Calculated properties

With BEEF-vdW on rev-vdW-DF2 geometries, we obtain for an ordered monolayer of the phosphonic acid C12H11O3P (R-PO(OH)2 → RPO3H* + H*, R = biphenyl-4-yl, H* on a surface anion) on (-111) face of bare monoclinic HfO2 (remark: not checked against measurements; a small difference, which magnifies errors; at one density or more, a proton has passed between the heads, so the equation gives their average form) a reaction energy per added molecule (on going from 2.29 to 4.58 per nm², negative if favourable) of -0.9 eV.

With rev-vdW-DF2//r2SCAN+rVV10, we obtain for an inhibitor layer of p-toluidine (bound by toluidine → C7H8N* + ½ H2) on bare Cu(111) (1.48 nm² cell) (remark: r2SCAN+rVV10 missed its lab check on layers' densities and losses) a reaction energy per added molecule (from 4 to 4.7 per nm²) of 0.19 eV.